Computed values

AuGeBi [C2]
functional: r²SCAN+rVV10
density of states at the Fermi level: 0.13 per eV per atom

Ge1 La1 Zn1 [P6₃/mmc]
functional: r²SCAN
density of states at the Fermi level: 0.33 per eV per atom

Sr2Au [Pnnm]
functional: r²SCAN
density of states at the Fermi level: 0.55 per eV per atom

Ag3Te2Se4 [C2/m]
functional: r²SCAN+rVV10
density of states at the Fermi level: 0.32 per eV per atom

SrLa3Cr4O12 [Cm]
functional: r²SCAN+U
density of states at the Fermi level: 0.22 per eV per atom

Al1 Ni2 Y2 [Immm]
functional: r²SCAN
density of states at the Fermi level: 0.58 per eV per atom

Ba2 Fe1 N2 Ni2 [Cmce]
functional: r²SCAN
density of states at the Fermi level: 0.34 per eV per atom

Bi3 La4 Se1 [P2/c]
functional: r²SCAN+rVV10
density of states at the Fermi level: 0.33 per eV per atom

C2 N1 O3 Y6 [C2/m]
functional: r²SCAN
density of states at the Fermi level: 0.14 per eV per atom

Ga1 Mg1 Sn2 [Cmmm]
functional: r²SCAN
density of states at the Fermi level: 0.41 per eV per atom

Au2 Cu2 Pt1 [Cmmm]
functional: r²SCAN
density of states at the Fermi level: 0.32 per eV per atom

Ba1 Ca1 Sn3 [Cmcm]
functional: r²SCAN
density of states at the Fermi level: 0.31 per eV per atom

Ce2 Eu1 F4 S2 [I4/mmm]
functional: r²SCAN
density of states at the Fermi level: 0.82 per eV per atom

Sc3Rh4Sb [R-3m]
functional: r²SCAN
density of states at the Fermi level: 0.67 per eV per atom

Ag2 Ga3 [Fdd2]
functional: r²SCAN
density of states at the Fermi level: 0.30 per eV per atom

Ag6 Al1 Sr12 [Im3̄]
functional: r²SCAN
density of states at the Fermi level: 0.76 per eV per atom

SrMgPd [P-62m]
functional: r²SCAN
density of states at the Fermi level: 0.36 per eV per atom

CaIr3Si2 [P6/mmm]
functional: r²SCAN
density of states at the Fermi level: 0.32 per eV per atom

Fe4 Ge1 [I4/m]
functional: r²SCAN
density of states at the Fermi level: 0.54 per eV per atom

Pd6Pt2Bi [C2/m]
functional: r²SCAN
density of states at the Fermi level: 0.97 per eV per atom

Ge1 Pt1 Sr2 [P2₁/m]
functional: r²SCAN
density of states at the Fermi level: 0.25 per eV per atom

Rh1 Sc1 Si3 [Cmmm]
functional: r²SCAN
density of states at the Fermi level: 0.39 per eV per atom

As1 F1 Rh1 Sr1 [P4/nmm]
functional: r²SCAN
density of states at the Fermi level: 0.33 per eV per atom

TiAg3Au12 [P4/mmm]
functional: r²SCAN
density of states at the Fermi level: 0.38 per eV per atom

Cu5 In1 Pd6 [Cmmm]
functional: r²SCAN
density of states at the Fermi level: 0.21 per eV per atom

Eu1 Mn7 O12 [Im3̄]
functional: r²SCAN+U
density of states at the Fermi level: 0.36 per eV per atom

TiVGa [P4/nmm]
functional: r²SCAN
density of states at the Fermi level: 0.65 per eV per atom

Al2 Au4 Mg1 Sc1 [R3̄m]
functional: r²SCAN
density of states at the Fermi level: 0.37 per eV per atom

CuSn4 [P4/mmm]
functional: r²SCAN
density of states at the Fermi level: 0.48 per eV per atom

Al1 Ir1 Ru1 V1 [F4̄3m]
functional: r²SCAN
density of states at the Fermi level: 0.64 per eV per atom

Ni1 Sc3 Si2 [Pnma]
functional: r²SCAN
density of states at the Fermi level: 0.52 per eV per atom

Mo6PtGe [Pm-3]
functional: r²SCAN
density of states at the Fermi level: 0.46 per eV per atom